Pd(111)-supported Pt<sub>3</sub>Au with an intermediate iridium layer | RPBE with the computational hydrogen electrode | oxygen reduction overvoltage 0.612 V | overpotential for HER 0.12 V
Rh supported on Ir-covered Ru(0001) under an external strain of +2% | RPBE with the computational hydrogen electrode | oxygen reduction overvoltage 1.22 V | overpotential for HER 0.33 V